{"formula": "hexagonal BaBr2", "sg": "P-62m", "xc": "r²SCAN", "remark": "without LO-TO splitting", "highest optical phonon frequency at Γ [cm^-1]": 139}
{"formula": "InGaAl2Sb2As2", "sg": "Cm", "case": "uniaxial [010] strain of +2.4%", "xc": "r²SCAN", "remark": "without LO-TO splitting", "highest optical phonon frequency at Γ [cm^-1]": 335}